Computed values

indium phosphide InP (space group F-43m), Te substituting for P at the In core of a 30° Shockley partial, Burgers vector 1/6⟨112⟩, line along ⟨110⟩, glide plane (111), core structure: glide set, with its core atoms paired along the line, one defect per 16.7 Å of line | DFT (r2SCAN) | dNN(Te) at the dislocation core, q = +1: 2.85 Å | Löwdin Q(Te), core site, charge state +1: 0.04 e | distance of the lowest-energy site from the dislocation core centre, charge state +1: 2.1 Å | ΔV/V (Voronoi) of its most favorable site in the clean core (q = +1): 7.3 %